First-principles data

SiO<sub>2</sub>(101) (α-cristobalite, 4.9 single silanols/nm²), band of the bend of OH bonded to Hf (one mode per cell) at the reacting site before the step Hf-O-H* + SiMe3(NMe2) → Hf-O-SiMe3* + HNMe2 (earlier: HfCl4 binds at O-H and loses Cl as HCl, then H2O replaces the grafted group's Cl with OH, releasing HCl (three times)), 1.6 nm² surface cell
functional: r2SCAN+rVV10
remark: such values missed their lab check in r2SCAN+rVV10; less sure, as it couples to atoms that were held
ω<sub>harm</sub>: 744 1/cm